We ran harmonic transition-state theory on RPBE//rev-vdW-DF2 on the surface reaction Si$_{3}$H$_{8}$_ads + F_ads → SiH$_{3}$SiH$_{2}$SiH$_{2}$_ads + HF_ads on Si-terminated tetragonal MoSi$_{2}$(112) and found that its log10 of the forward rate constant in s⁻¹ (200 °C, per site at unit coverages) is -10.0, its log10 of the forward rate constant in s⁻¹ (300 °C, per site at unit coverages) is -6.2, its log10 of the forward rate constant in s⁻¹ (400 °C, per site at unit coverages) is -3.5 and its log10 of the backward rate constant in s⁻¹ (300 °C, per site at unit coverages) is 0.3. We ran r2SCAN on HSE06 geometries on C on O's site next to interstitial H in HfZrO4 (space group Pc) (polar orthorhombic phase, Hf and Zr in alternate (001) planes, charge 0, spin 1/2, on the O site with 2 Hf and 1 Zr at a mean 2.11 Å, about C1 symmetry, nucleus: O with 2 Hf at 2.04 to 2.19 Å and 1 Zr at 2.14 Å, 2.63 Å from the atom with the most spin) (remark: this charge is never the stable one) and found that its quadrupole coupling eQVzz/h of ¹⁷O is 1.26 MHz and its net spin on the atom (in its Voronoi cell) is 0.056 electrons. When gaseous SeF3⁺ (cation of: selenium trifluoride) is calculated with ωB97M-V//ωB97X-D3(BJ), the ground-state spin multiplicity is 1. We ran r2SCAN + Landauer transport on the asymmetric 22.6° grain boundary (13 -11 3)/(7 13 -9) (Σ13) in fluorite CoSi2 (remark: this method missed its lab check on pure metals' clean boundaries) and found that its specific resistance is 1.98 fΩ m², its mean electron reflection probability (incident from the (13 -11 3) grain) is 61.3 %, its mean electron reflection probability (incident from the (7 13 -9) grain) is 61.9 % and its Landauer conductance per area is 0.3105 ×10¹⁵ S/m². When gaseous NCl2 (name: nitrogen dichloride) is calculated with binary-encounter-Bethe (BEB) theory on Hartree-Fock orbitals with an ωB97M-V threshold (remark: not checked against measurements), the electron-impact ionization rate coefficient (Maxwellian electrons, kT = 2 eV) is 1.1e-16 m³/s, the electron-impact ionization rate coefficient (Maxwellian electrons, kT = 3 eV) is 1.1e-15 m³/s, the electron-impact ionization rate coefficient (Maxwellian electrons, kT = 5 eV) is 8.3e-15 m³/s and the electron-impact ionization rate coefficient (Maxwellian electrons, kT = 10 eV) is 4.8e-14 m³/s. We ran RPBE//rev-vdW-DF2 on Al(CH$_{3}$CH(CH$_{2}$)CH$_{3}$)2Br(ad) → Al(CH$_{3}$CH(CH$_{2}$)CH$_{3}$)Br(ad) + CH$_{3}$CH(CH$_{2}$)CH$_{3}$(ad) on Al$_{3}$Sc(111) (Al/Sc-terminated) (remark: this method puts whole depositions too far uphill) and found that its reaction energy (each species adsorbed separately) is -0.05 eV. We ran PBEsol + Boltzmann transport with a constant relaxation time on the thallium molybdenum telluride TlMo$_{3}$Te$_{3}$ (space group P6$_{3}$/m, no. 176) (structure optimized with r2SCAN) (remark: the same calculation in r2SCAN missed its lab check on Hall coefficients for a constant mean free path; without dispersion, so weakly bound layers or chains may lie too far apart; its Fermi surface is small, so slight doping could change this greatly; a component's sign depends on the scattering that is assumed; so anisotropic that a polycrystal's value can lie far from the mean; numerically unsure, as it hardly conducts in one direction) and found that its ordinary weak-field Hall coefficient at 295 K (negative if electron-like) (field along a) is 52.0 ×10⁻¹⁰ m³/C, its ordinary weak-field Hall coefficient at 295 K (negative if electron-like) (field along c) is -734 ×10⁻¹⁰ m³/C and its ordinary weak-field Hall coefficient at 295 K (negative if electron-like) (averaged over directions) is -210 ×10⁻¹⁰ m³/C. We ran PBEsol ΔSCF on r2SCAN+rVV10 geometries on a surface Al atom (bonded to 3 N, and to C of the adsorbate; 0.1 Å above the adsorbate-free surface's top heavy atom) beside reacted AlMe3 (split into C2H6Al (on Al and N) and CH3 (on Al)) on clean AlN(10$\bar{1}$0) surface (at a coverage of 1.08/nm²) (remark: its lab check passed, but had no case like this; its calibration, in a metal, may not carry over; other products may be lower) and found that its core-level Al 2p3/2 binding energy (from the vacuum level of the adsorbate-free surface, calibrated to one measured line) is 77.41 eV. We ran transition-state theory on r2SCAN+rVV10 on the reaction O-H* + MoCl5 → O-MoCl4* + HCl at a full inhibitor layer of methanesulfonic acid (bound by MeSO3H + OH* → CH3SO3* + H2O; 3.6 per nm²) on amorphous Al2O3 with 7.2 OH per nm² (1.11 nm² cell, gas at 10 Pa) (remark: not checked against measurements; a surface atom is drawn up, over an unknown barrier; an unconfirmed saddle; one patch of a glass that a learned potential made; other bonds change too; the slab has a lower form; with estimated vibrations) and found that its log10 of the prefactor of the reaction from the adsorbed state in s⁻¹ (400 °C) is 13.2 and its log10 of the rate constant of the reaction from the adsorbed state in s⁻¹ (400 °C) is -1.1. We ran r2SCAN ΔSCF on a Zn atom (neighbours O at 2.01, 2.04, 2.10, 2.10 and 2.19 Å; nearest metal Zn at 3.01 Å) in amorphous oxide with a metal composition of In:Ga:Zn = 1:3:2 (defect-free quenched configuration #5) (remark: not checked against measurements; a learned potential made the glass) and found that its core-level Zn 2p binding-energy shift (relative to its element's mean in the defect-free film) is -0.07 eV. We ran LDA on La-doped wurtzite GaN with La on 33.3% of cation sites ((0001) film, in-plane biaxial strain -3%, a single quasi-random Ga$_{32}$La$_{16}$N$_{48}$ configuration) (remark: not checked against measurements) and found that its lattice constant a is 3.293 Å and its lattice constant c is 5.615 Å. We ran r2SCAN + Boltzmann transport on the yttrium nickel silicide YNi$_{4}$Si (space group Cmmm, no. 65) (axes labelled so that a is shorter than b) (remark: this method missed its lab check) and found that its electron mean free path at 295 K, as ρλ over the phonon-limited resistivity (along a) is 7.81 nm, its electron mean free path at 295 K, as ρλ over the phonon-limited resistivity (along b) is 8.10 nm, its electron mean free path at 295 K, as ρλ over the phonon-limited resistivity (along c) is 6.98 nm, its current-weighted electron mean free path at 295 K (along a) is 8.74 nm, its current-weighted electron mean free path at 295 K (along b) is 9.28 nm and its current-weighted electron mean free path at 295 K (along c) is 7.88 nm. When the aqueous cleavage of the Ge-Si bond of Ge(OSiH3)2(SiH3)-SiH3 (a cluster model of SiGe under its native oxide) by HF (with 3 extra explicit water molecules and 1 M etchant, via a direct route with no adduct, other than the lowest route identified) is calculated with LC-ωPBE-D3(BJ)/SMD//B3LYP-D4 (remark: this method missed its lab check; ωB97M-V's barriers for Ge and SiGe are far above those from measured etch rates), the Gibbs energy barrier at 25 °C (largest rise from the reactants or any minimum reached first) is 164.2 kJ/mol. We ran r2SCAN+rVV10 on the coincidence interface of Ru(0001) with bcc Ta(110) (6:5 coincidence cell, rotation angle 19.5°, Ta strained by 0.2% and -1.8%) (remark: the same calculation in r2SCAN missed its lab check; an idealized interface) and found that its work of adhesion is 5.92 J/m². When Pca2₁ Hf$_{0.5}$Zr$_{0.5}$O$_{2}$ with 6.25% Sr on cation sites, compensated by vacancies on 3.12% of O sites ((001) film, 0% biaxial strain, Hf$_{15}$Zr$_{15}$Sr$_{2}$O$_{62}$ SQS cell, single domain, axis 1 = long axis, axis 3 ∥ P (fluorite reference)) is calculated with LDA (remark: not checked against measurements), the elastic constant C11 is 372 GPa, the elastic constant C22 is 353 GPa, the elastic constant C33 is 354 GPa, the elastic constant C23 is 121 GPa, the elastic constant C13 is 128 GPa and the elastic constant C12 is 154 GPa. We ran HSE06-D3(BJ)//r2SCAN+rVV10 on the reaction Cl* + H* → HCl(g) (recombinative desorption) at the two atoms of one dimer (Si-Cl and Si-H) on otherwise hydrogen-terminated silicon (001)-(2×1) with one phosphorus atom just below the adsorption site (2.36 nm² supercell) (remark: r2SCAN+rVV10 missed its lab check on barriers) and found that its reverse barrier (from the adsorbed products) is 0.26 eV. When the gas-phase dissociative ionization e⁻ + HfCp(NMe2)2 → Hf(NMe2)2⁺ + Cp + 2 e⁻ is calculated with B2GP-PLYP-D3(BJ)//ωB97X-D3(BJ) (remark: not checked against measurements), the thermochemical threshold energy at 0 K is 10.03 eV. We ran r2SCAN+rVV10 on a surface N atom (bonded to 2 Si, and to Al of the adsorbate; 0.4 Å below the adsorbate-free surface's top heavy atom; one of 3 alike) beside reacted AlMe3 (split into Al (on N) and 3 × CH3 (on Si)) on beta-Si$_{3}$N$_{4}$ (0001) (clean surface) (at a coverage of 0.67/nm²) (remark: the surface is metastable, as it has a lower form; other products may be lower) and found that its shortest bond length N-Si is 1.73 Å, its longest bond length N-Si is 1.74 Å and its bond length N-Al (to the adsorbate) is 1.87 Å. We ran RPBE//r2SCAN+rVV10 on the etch step *AlBr + *Br → AlBr2(g) (the Al is an adatom, and takes Br from the terrace) on (110) surface of RuAl with 1.0 terrace Br per nm² (1.00 nm² supercell) (remark: not checked against measurements; its electronic state is in doubt; r2SCAN+rVV10's magnetism here may be an artefact; the open-shell product is less sure) and found that its reaction energy (to the separated products) is 3.04 eV and its desorption energy of the gaseous product is 2.72 eV. We ran ωB97M(2)//PBE0-D3(BJ) on the gas-phase reaction BH2Et → BH2 + Et (remark: not checked against measurements) and found that its bond dissociation enthalpy at 298 K is 431.3 kJ/mol. We ran ωB97X-D3(BJ) on gaseous Zn(NH2)⁻ (singlet, anion of: amidozinc) and found that its Zn-N distance is 2.004 Å. We ran r2SCAN on HSE06 geometries on interstitial Ti in 4H-SiC (space group P63mc) (4H polytype, charge +2, spin 1, about C3v symmetry, nucleus: Si with 4 C at 1.78 to 2.05 Å and 1 Ti at 2.22 Å, 2.22 Å from the atom with the most spin, mean of 3 alike) and found that its net spin on the atom (in its Voronoi cell) is 0.057 electrons. We ran B2GP-PLYP-D3(BJ)//ωB97X-D3(BJ) on the gas-phase dissociative electron attachment e⁻ + Se(OEt) → Se + OEt⁻ (remark: not checked against measurements) and found that its thermochemical threshold energy at 0 K is 0.77 eV. When the band of the bend of GeH bonded to Ge and two Si (2 modes per cell) at the reacting site after the step GeH4(g) → GeH3* + H* (at the two atoms of one dimer (bare Ge and bare Ge)) on Si(001)-(2×1) slab with the remaining surface sites passivated by hydrogen (2.4 nm² surface cell) is calculated with PBEsol (remark: not checked against measurements; the product may have lower forms; rough, from few k-points), the infrared intensity (per cell, summed over both in-plane directions) is 640 km/mol.